| compound | space group | system | method | remark | result |
|---|---|---|---|---|---|
| monoclinic Nb1 Se2 Te2 Zr1 | P2/m | neutral Te vacancy defect, 24-site supercell, all Δμ = 0 relative to the elemental phases | SOGGA | doubtful: it includes the strain energy of another functional's geometry | ΔEf 2.2 eV |
| Mg3Ga2Al | - | (010) film, about 7 Å thick ({001} on the underlying tetragonal axes) | DFT-PBEsol | - | mean density of states in a window of roughly ±0.2 eV centred on EF 0.428 states/eV per atom |
| Ta5Nb3 | P4/mmm | (110) surface, 11.6 Å film | PET-OMAD-S (machine-learned potential) | - | surface formation energy 2.3 J/m² |
| rhombohedral Ba2 Pd1 Se1 | R-3m | - | DFT-HSE06 | - | calculated energy gap 1.2 eV |
| cubic Ag4 Nb3 O12 Ta1 | Im-3m | - | DFT-r2SCAN | - | ΔEf -2.1 eV per atom |
| tetragonal Cs1 F3 Sr1 | P4/mbm | - | r2SCAN+D3(BJ) | - | calculated largest eigenvalue gap in the neighborhood of the Fermi level 7.224 eV; calculated E_gap (HOMO-LUMO) 7.224 eV |
| trigonal F6 Mn2 Sr1 | P-31m | (10-11) surface plane, 10.5 Å slab | HISS | - | calculated energy gap 5.5 eV |
| orthorhombic Ga1 O4 Ta1 | Pbcn | - | DFT-PBEsol | - | volume per atom 11 A^3/atom |
| monoclinic Al8 Ca1 Ni4 | C2/m | neutral Ni vacancy defect, 26 atoms per supercell | DFT (LDA) | - | mean density of states in a window of roughly ±0.4 eV centred on EF 0.363 states/eV per atom |
| tetragonal Al1 Fe2 Si1 | P4/mmm | - | r2SCAN+rVV10 | - | mean density of states in a window of roughly ±0.4 eV centred on EF 0.814 states/eV per atom |
| orthorhombic Cd1 Pb4 S4 Te1 | Immm | - | DFT-PBEsol | - | ΔEf -0.5 eV per atom |
| tetragonal Fe1 Ni1 Si2 Zr1 | I-4m2 | neutral Fe vacancy defect, 25 atoms per supercell | r2SCAN-L | - | mean density of states in a window of roughly ±0.4 eV centred on EF 0.561 states/eV per atom |
| rhombohedral Cr1 Rb1 Se2 | R-3m | neutral Rb self-interstitial, 28 atoms per supercell | DFT-HSE06 | - | calculated largest eigenvalue gap in the neighborhood of the Fermi level 1.479 eV; calculated E_gap (HOMO-LUMO) 0.079 eV; net μ_spin per cell 22 Bohr magnetons; highest spin moment of any atom 3.398 Bohr magnetons |
| cubic Ge1 Hf1 | Fm-3m | - | r2SCAN-L | - | volume per atom 20 A^3/atom |
| monoclinic Ba1 Ga1 Li1 P2 | C2/m | (100) surface plane, 5.4 Å slab | r2SCAN+D3(BJ)-ATM | - | calculated lowest direct band-gap energy E_dir 1.404 eV |
| trigonal Bi1 Cl6 Cs1 Pb1 | P312 | (11-20) surface plane, 14.6 Å slab | DFT-HSE06 | - | mean NN distance 2.743 angstrom; slab thickness between the outermost nuclei 13.59 angstrom; separation of the closest pair of atoms 2.444 angstrom |